Computed values

Compound & Space group & System & Theory & Result \\
\hline
Th3Ni & Cmcm & spin-restricted & r2SCAN meta-GGA & shear modulus 34.3 GPa; E 88.2 GPa \\
Cu4Mg7GaAl4Se16 & P-4 & - & r2SCAN meta-GGA & total magnetic moment per atom 0.00 μ_B/atom \\